Calculations on CuRu3 in #221 with r2SCAN meta-GGA (remark: doubtful: it includes the strain energy of another functional's geometry) yield a mixing energy relative to Cu and Ru in the Fm-3m structure of 245.2 meV per atom.

With r2SCAN meta-GGA, we obtain for Cu3Ru in #221 (remark: doubtful: it includes the strain energy of another functional's geometry) a mixing energy relative to Cu and Ru in the Fm-3m structure of 261.6 meV per atom.